{"compound": "Nb4AlC2As", "space_group": "No. 187", "system": "neutral Al_i defect, 32-atom cell, from the pure elements", "method": "rev-vdW-DF2", "remark": "doubtful: it includes the strain energy of another functional's geometry", "formation energy [eV]": 0.99}
{"compound": "intermetallic Zr6RhAl2", "space_group": "No. 189", "system": "neutral H_i defect, 27-atom cell, from the pure elements", "method": "vdW-DF", "remark": "doubtful: it includes the strain energy of another functional's geometry", "formation energy [eV]": -0.60}
{"compound": "RbAgSiF6", "space_group": "No. 149", "system": "neutral F_i defect, 27-atom cell, from the pure elements", "method": "SevenNet-0 (machine-learned potential)", "formation energy [eV]": -1.47}
{"compound": "HgZnC4N4Se4", "space_group": "No. 1", "system": "neutral V_C defect, 28-atom cell, from the pure elements", "method": "HSE", "formation energy [eV]": 2.11}
{"compound": "intermetallic Pd3Cu13", "space_group": "No. 38", "system": "neutral B_i defect, 32-atom cell, Pd-rich", "method": "r²SCAN", "formation energy [eV]": 0.88}
{"compound": "Hf3TaS2Se6", "space_group": "No. 10", "system": "neutral V_Hf defect (next to 4 S and 2 Se), 36-atom cell, from the pure elements", "method": "rVV10", "remark": "doubtful: the cell, or its vacuum, may be too small for this result", "formation energy [eV]": 5.14}
{"compound": "YMnCrSi2 (yttrium manganese chromium silicide)", "space_group": "No. 119", "system": "neutral C_i defect, 25-atom cell, from the pure elements", "method": "PET-OMat-S (machine-learned potential)", "formation energy [eV]": 0.26}
{"compound": "Y8AuGe5 (yttrium gold germanide)", "space_group": "No. 82", "system": "neutral V_Y defect (next to 1 Au and 2 Ge), 28-atom cell, from the pure elements", "method": "GGA-PBEsol", "formation energy [eV]": 2.59}